Computed values

formula  symmetry  case  method  remark  result
AlKO4Si  I-4  -  PBEsol  -  electron effective mass m* 0.50 m_0
AlAsIn2P2  I-4m2  on the lattice of Ga2AlP2As  HSE06  -  calculated lowest direct band-gap energy E_dir 2.293 eV
CdLiNaO2  P3m1  +1.5% biaxial strain in the (11-20) plane  r2SCAN+D4  without LO-TO splitting  top zone-centre optical mode 502 cm-1
Cl6Cs2IrNa  Fm-3m  +0.8% uniaxial strain along [110]  r²SCAN  -  V/N 27.5 A^3/atom